Computed values

compound, case, method, remark, reaction energy of ligand uptake [eV]
fluorinated (111)-oriented slab of bixbyite In2O3 with 3.4 × 10¹⁴ fluorine atoms per cm², "reaction InI* + F* + HI(g) → InI2* + HF(g) at a top In atom (originally bonded to 3 O and 3 F), 1.78 nm² cell", RPBE//r²SCAN+rVV10, not checked against measurements; a state may be metastable, -0.08
α-AlF3(11-20), "reaction Al(hfac)* + F* + Hhfac(g) → Al(hfac)2* + HF(g) at a top Al atom (originally bonded to 5 F), 1.39 nm² cell", r²SCAN+rVV10, not checked against measurements; a state may be metastable, -0.58
"ZrF4 (β polymorph), (100) surface", "reaction Zr(dmae)* + F* + Hdmae(g) → Zr(dmae)2* + HF(g) (dmae = 2-dimethylaminoethoxide) at a top Zr atom (originally bonded to 6 F), 1.54 nm² cell", HSE06-D3(BJ)//r²SCAN+rVV10, not checked against measurements; a state may be metastable, 0.16
β-ZrF4(100), "reaction ZrH3* + F* + H2(g) → ZrH4* + HF(g) at a top Zr atom (originally bonded to 6 F), 1.54 nm² cell", HSE06-D3(BJ)//r²SCAN+rVV10, not checked against measurements, 2.00
(111) facet of CaF2, "reaction Ca(hfac)* + F* + Hhfac(g) → Ca(hfac)2* + HF(g) at a top Ca atom (originally bonded to 7 F), 1.52 nm² cell", rev-vdW-DF2//r²SCAN+rVV10, not checked against measurements, 0.01
ScF3(100) at its fivefold site, "reaction Sc(acac)* + F* + Hacac(g) → Sc(acac)2* + HF(g) at a top Sc atom (originally bonded to 5 F), 1.62 nm² cell", HSE06-D3(BJ)//r²SCAN+rVV10, not checked against measurements; a state may be metastable; crowded by its periodic images, 0.54
"chlorinated m-HfO2(-111), Cl areal density 9.2 × 10¹⁴ cm⁻²", "reaction Hf(NMe3)* + NMe3(g) → Hf(NMe3)2* at a top Hf atom (originally bonded to 4 O and 3 Cl), 1.31 nm² cell", r²SCAN+rVV10, not checked against measurements; a state may be metastable; includes the strain of a crowded layer; may include a rearrangement of the surface, -0.61
(10-14) surface of NiCl2 with one extra NiCl2 unit, "reaction Ni(hfac)* + Cl* + Hhfac(g) → Ni(hfac)2* + HCl(g) at the added Ni atom (originally bonded to 4 Cl), 1.44 nm² cell", HSE06-D3(BJ)//r²SCAN+rVV10, not checked against measurements; crowded by its periodic images, -0.07
F-terminated α-Al2O3(0001) (15.3 F/nm²), "reaction Al(OCH3)2* + F* + Si(CH3)3(OCH3)(g) → Al(OCH3)3* + SiF(CH3)3(g) at a top Al atom (originally bonded to 3 O and 3 F), 1.37 nm² cell", ωB97M-V//r²SCAN+rVV10, not checked against measurements; a state may be metastable, -0.13
InF3(01-12), "reaction In(C2H5)2* + F* + Zn(C2H5)2(g) → In(C2H5)3* + ZnF(C2H5)(g) at a top In atom (originally bonded to 6 F), 1.17 nm² cell", r²SCAN+rVV10, not checked against measurements; a ligand is more a radical than an anion; a state may be metastable; electrons also move or pair; its electronic state is in doubt, 2.18
clean CaO(100), "reaction Ca* + HCOOH(g) → Ca(HCOO)* + H* (on O) at a top Ca atom (originally bonded to 5 O), 1.37 nm² cell", HSE06-D3(BJ)//r²SCAN+rVV10, not checked against measurements, -2.38
uncovered monoclinic ZrO2 (-111), "reaction Zr(hfac)* + Hhfac(g) → Zr(hfac)2* + H* (on O) at a top Zr atom (originally bonded to 6 O), 1.33 nm² cell", rev-vdW-DF2//r²SCAN+rVV10, not checked against measurements; a state may be metastable, -1.92
"GaN(0001), with three Cl for every four top Ga atoms", "reaction Ga(hfac)* + Cl* + Hhfac(g) → Ga(hfac)2* + HCl(g) at a top Ga atom (originally bonded to 3 N and 2 Cl), 1.05 nm² cell", HSE06-D3(BJ)//r²SCAN+rVV10, not checked against measurements; a state may be metastable; crowded by its periodic images; the polar slab has an unscreened field, 3.26
(10-10) facet of LaCl3, "reaction La(acac)* + Cl* + Hacac(g) → La(acac)2* + HCl(g) at a top La atom (originally bonded to 8 Cl), 1.96 nm² cell", HSE06-D3(BJ)//r²SCAN+rVV10, not checked against measurements, -0.17
bare (110) surface of rutile TiO2, "reaction Ti* + Hacac(g) → Ti(acac)* + H* (on O) at a top Ti atom (originally bonded to 5 O), 1.15 nm² cell", RPBE//r²SCAN+rVV10, not checked against measurements; sensitive to the slab's thickness, -0.25
"fluorinated (10-10)-oriented wurtzite ZnO, fluorine areal density 11.9×10¹⁴ cm⁻²", "reaction Zn* + F* + SiCl4(g) → ZnCl* + SiFCl3(g) at a top Zn atom (originally bonded to 4 F and 1 O), 1.34 nm² cell", RPBE//r²SCAN+rVV10, "not checked against measurements; the surface is metastable, as it has a lower form", -0.83
(110) facet of ZnF2, "reaction Zn(CO)* + CO(g) → Zn(CO)2* at a top Zn atom (originally bonded to 5 F), 1.65 nm² cell", HSE06-D3(BJ)//r²SCAN+rVV10, not checked against measurements; a state may be metastable, 0.94
Mo(110) with an adatom, "reaction Mo(CO)5* + CO(g) → Mo(CO)6* at the added Mo atom (originally bonded to 4 Mo), 1.75 nm² cell", rev-vdW-DF2//r²SCAN+rVV10, not checked against measurements; a ligand lies nearer to the terrace than to the adatom; a state may be metastable, -0.14
a-HfF4, "reaction Hf(hfac)* + F* + Hhfac(g) → Hf(hfac)2* + HF(g) at a top Hf atom (originally bonded to 6 F), 1.39 nm² cell", rev-vdW-DF2//r²SCAN+rVV10, not checked against measurements; a state may be metastable; one site of one small amorphous model, 0.07
(10-14) facet of MgCl2, "reaction Mg* + Cl* + Hacac(g) → Mg(acac)* + HCl(g) at a top Mg atom (originally bonded to 5 Cl), 1.56 nm² cell", RPBE//r²SCAN+rVV10, not checked against measurements, 0.37
β-Ga2O3(010) slab with a fluorinated surface holding 11.6 F per nm², "reaction Ga* + TMEDA(g) → Ga(TMEDA)* (TMEDA = tetramethylethylenediamine) at a top Ga atom (originally bonded to 3 F and 2 O), 1.37 nm² cell", rev-vdW-DF2//r²SCAN+rVV10, "not checked against measurements; the surface is metastable, as it has a lower form", -2.39
fluorinated (111)-oriented slab of bixbyite Y2O3 with 3.1 × 10¹⁴ fluorine atoms per cm², "reaction Y(CH3)* + F* + Al(CH3)3(g) → Y(CH3)2* + AlF(CH3)2(g) at a top Y atom (originally bonded to 3 O and 3 F), 1.94 nm² cell", RPBE//r²SCAN+rVV10, not checked against measurements; a state may be metastable, 1.07
α-cristobalite SiO2(101) with an F coverage of 4.9 nm⁻², "reaction Si* + F* + CH3SH(g) → Si(SCH3)* + HF(g) at a top Si atom (originally bonded to 3 O and 1 F), 1.63 nm² cell", rev-vdW-DF2//r²SCAN+rVV10, not checked against measurements, 0.74
"F-covered monoclinic ZrO2(-111), 18.0 F atoms/nm²", "reaction Zr* + F* + SiCl4(g) → ZrCl* + SiFCl3(g) at a top Zr atom (originally bonded to already come out onto the surface, 6.4 Å from its site, and has 6 F), in a rebuilt form of the surface, 1.33 nm² cell", RPBE//r²SCAN+rVV10, "not checked against measurements; the surface has many rebuilt forms, and lower ones may exist; the surface is metastable, as it has a lower form", -0.14
clean MgO(100), "reaction Mg(HCOO)* + HCOOH(g) → Mg(HCOO)2* + H* (on O) at a top Mg atom (originally bonded to 5 O), 1.41 nm² cell", RPBE//r²SCAN+rVV10, not checked against measurements; a state may be metastable, -0.14
a-HfOF2, "reaction HfBr* + F* + HBr(g) → HfBr2* + HF(g) at a top Hf atom (originally bonded to 6 F), 1.39 nm² cell", r²SCAN+rVV10, not checked against measurements; one site of one small amorphous model, 0.09
amorphous AlOF, "reaction Al(NMe2)* + F* + HNMe2(g) → Al(NMe2)2* + HF(g) at a top Al atom (originally bonded to 4 F and 2 O), in a rebuilt form of the surface, 1.39 nm² cell", rev-vdW-DF2//r²SCAN+rVV10, not checked against measurements; one site of one small amorphous model, 0.76
fluorinated (110) surface of rutile SnO2 bearing 9.3 F atoms per nm², "reaction Sn(CH3)3* + F* + Al(CH3)3(g) → Sn(CH3)4* + AlF(CH3)2(g) at a top Sn atom (originally bonded to 5 O and 1 F), 1.29 nm² cell", rev-vdW-DF2//r²SCAN+rVV10, not checked against measurements; a state may be metastable; sensitive to the slab's thickness; the last uptake includes an O atom's return to its site, 0.34
GaF3(01-12) at its sixfold site, "reaction GaCl2* + F* + SiCl4(g) → GaCl3* + SiFCl3(g) at a top Ga atom (originally bonded to 6 F), 2.01 nm² cell", ωB97M-V//r²SCAN+rVV10, not checked against measurements; a state may be metastable, 0.04
(0001) facet of LaF3, "reaction La(acac)2* + F* + Sn(acac)2(g) → La(acac)3* + SnF(acac)(g) at a top La atom (originally bonded to 9 F), 1.33 nm² cell", ωB97M-V//r²SCAN+rVV10, not checked against measurements; a state may be metastable, 0.14